Computed values

Within PBEsol+U+V, KMnCl3 (potassium manganese chloride) (space group Pnma) (element: Mn) is found to have an average U value from linear response theory of 4.91 eV, an average metal–ligand intersite Hubbard V from linear response of 0.00 eV and a d-orbital contribution to the valence band maximum from PBEsol+U+V of 19 %.
Within r2SCAN+rVV10, CsGaGeO4 (space group P63) is found to have a calculated minimum direct band gap of 4.07 eV.
Within r2SCAN+rVV10, LiGa2BrCl6 (space group Cc) is found to have a G-modulus of 2.9 GPa and a Young's modulus of 7.7 GPa.
Zr3Be5Zn (space group Amm2) was studied in r²SCAN, where its density equals 4.99 g cm⁻³, its cohesive energy equals 4.38 eV/atom and its D(EF) equals 0.567 per eV per atom.
Within r²SCAN, tetragonal BaSnF4 is found to have a magnetic moment per atom of 0.00 Bohr magnetons per atom.
Within GGA-PBE, Cu2B3PS4 (space group P1) is found to have a magnetic moment per atom of 0.00 Bohr magnetons per atom.
Within r2SCAN+U, A-site-ordered perovskite TmCu3Fe4O12 (space group Im-3) (remark: 4f moments left out) is found to have a maximum local magnetic moment of 3.90 μB, a net magnetization of 0.00 T and an energetic preference for ferromagnetism over the lowest-lying alternative ordering of -202 meV per magnetic atom.
Within r²SCAN, LiRh2Zn intermetallic (space group Fm-3m) is found to have a density of 9.00 g cm⁻³, a cohesive energy of 3.69 eV/atom and a D(EF) of 0.96 per eV per atom.